First-principles data

crystal; symmetry; system; theory; remark; result
potassium zirconium tin oxide K₂Zr₂SnO₇; Pnma; -; DFT (r2SCAN); -; net spin moment 0.00 μ_B/atom
GdAg₁₆In₁₄GaSe₁₆S₁₆; P1; -; r²SCAN+rVV10; the magnetic order is undecided; "largest atomic magnetic moment 6.97 Bohr magnetons; spontaneous magnetization 0.05 T; energy by which FM order is favored over the best competing order 0.0 meV per magnetic atom"
zinc-blende boron phosphide; -; -; derived from VASP (r²SCAN), and from the RPA on the lowest face (on RPBE's orbitals, with r²SCAN's relaxation); -; KIc (Griffith, RPA) 1.34 MPa √m
Zr₃SnC₂ MAX phase; -; -; DFT (r2SCAN); -; "crystal density 7.02 g/cc; formation energy with respect to competing phases -15 meV/atom; cohesive energy per atom 6.88 eV per atom; D(EF) 0.28 per eV per atom"
La6Nd4Ir23; C2/m; (201) surface, slab: large; RPBE; -; "E_ads(N) from RPBE -0.96 eV; E_ads(O) from RPBE -0.72 eV; DFT-RPBE ΔΔE_ads(N − O) -0.24 eV"
cobalt nickel silicide Co₂Ni₅Si; P4/mmm; -; DFT (r2SCAN); -; volume 10.6 Å³ per atom
Ti₂FeCo₃GaGe; P3m1; -; DFT (r2SCAN); -; "shear elastic modulus 70 GPa; Young's modulus E 182 GPa"
lithium lutetium silver oxide LiLu₂AgO₄; P3̄m1; (0001) surface plane, against: InP; band alignment (HSE06, as a correction to r²SCAN+rVV10); -; "HSE06 conduction band offset relative to InP for the most stable surface 3.45 eV; hybrid-functional (HSE06) hole barrier ΔEv from InP for the most stable surface -0.77 eV; HSE06 limiting barrier height for carriers from InP -0.77 eV"
HfTiO4; Pmma; ion: O, by: vacancy, directions: 1; r²SCAN+U (on a learned potential's structures, which DFT didn't relax again where its forces were small, with any size correction from that potential's own relaxations); -; diffusion barrier of oxygen vacancies along the easiest route 0.24 eV
(1 1 0)-oriented thorium pyrophosphate surface; P1̄; -; DFT (r2SCAN); -; γ_surf 0.70 J m-2
Ge₂Si; P4₂/ncm; -; DFT (r2SCAN); -; E_f 0.05 eV per atom
B₁₇PN₁₈; P3m1; -; DD-RSH-CAM; -; calculated energy gap 5.24 eV
AgScHfO4; Pmc21; -; DFT (r2SCAN); -; net spin moment 0.00 μ_B/atom
Y-Hf-Pd compound YHfPd₆; R3̄m; (0001) surface plane; RPBE; -; E_ads(O) from RPBE 0.48 eV
Sr₇Si₂₁N₃₂; Pm; -; DFT (r2SCAN); -; "shear elastic modulus 102 GPa; Young's modulus E 255 GPa"
Ca-Y-Ga compound CaYGa₄; P6/mmm; (101̄3) surface plane; DFT (r2SCAN); -; vacuum work function 3.59 eV
Na₂Y₁₄IrO₁₄I₁₄Br₅; P1̄; -; DFT (r2SCAN); -; formation energy with respect to competing phases 79 meV/atom
lithium carbide; Immm; -; hybrid DFT (HSE06); -; calculated energy gap 4.68 eV
BaTiN2; P4/nmm; -; DFT (r2SCAN); -; "crystal density 5.55 g/cc; formation energy with respect to competing phases -117 meV/atom; cohesive energy per atom 5.60 eV per atom"
lutetium manganese molybdenum oxide Lu₂MnMo₂O₁₂; Pbcn; -; DFT (r2SCAN); -; incompressibility 21 GPa
sodium manganese chromium sulfide Na₃MnCr₃S₈; R3̄m; -; DFT (r2SCAN); the magnetic order is undecided; "largest atomic magnetic moment 3.20 Bohr magnetons; spontaneous magnetization 0.50 T; energy by which FM order is favored over the best competing order 0.0 meV per magnetic atom"
Mn₂Co₂GeSi; P2₁/m; -; DFT (r2SCAN); -; E_f -0.34 eV per atom
ZrGaAl2; I4/mmm; -; DFT (r2SCAN); -; volume 17.4 Å³ per atom
K2CuZnAlTe4; I222; -; r²SCAN+rVV10; -; "crystal density 4.59 g/cc; formation energy with respect to competing phases 31 meV/atom; cohesive energy per atom 3.13 eV per atom"
lanthanum ruthenium vanadium oxide La₂RuVO₆; P2₁/c; (1 1 1) surface plane; DFT (r2SCAN); -; γ_surf 1.52 J m-2
Pd-Pb-Bi compound Pd₃Pb₃Bi₄; I422; spin-unpolarized; r²SCAN+rVV10; -; calculated energy gap 0.00 eV
HgAl2SiAs4; I-4; -; r²SCAN+rVV10; -; "crystal density 5.21 g/cc; formation energy with respect to competing phases 53 meV/atom; cohesive energy per atom 3.45 eV per atom"
InO; I4/mmm; Cd on In's site; the study of a defect (r²SCAN, against HSE06's band edges, with one trapped carrier's self-interaction removed); -; ΔHf of the defect at EF = E_VBM + Eg/2 in its most favorable growth limit 1.62 eV
Al4SnTe4; I-4; -; DFT (r2SCAN); -; net spin moment 0.00 μ_B/atom
(3 3 1)-oriented half-Heusler hafnium nickel tin surface; F4̄3m; spin-unpolarized; DFT (r2SCAN); may be polar; γ_surf 2.17 J m-2
lanthanum platinum boride La₂Pt₅B₂; P4/mmm; -; DFT (LDA); -; incompressibility 124 GPa
K5Li5Tl2Ba5Zn6GeF36; Cm; -; DFT (r2SCAN); -; net spin moment 0.00 μ_B/atom